{"compound": "C6H14AuN4O12", "space_group": "P-1", "method": "BEEF-vdW", "remark": "doubtful: it includes the strain energy of another functional's geometry", "formation energy [eV per atom]": -0.71}